Simulation summary

HSE06 run on Ga2O4Sr (#5) finished: computed energy gap = 4.7 eV; vs experimental value: Ga2O4Sr (phase not stated): optical gap 4.7 eV (optical absorption)
HSE06 run on PbPr2S8Si2 (#9) (remark: 4f levels left out) finished: computed energy gap = 3.1 eV
r2SCAN run on Mo4O15Pr2 (#2) (remark: 4f levels left out) finished: computed energy gap = 3.3 eV
r2SCAN run on Na5AgO4 (C2/m) finished: computed energy gap = 1.6 eV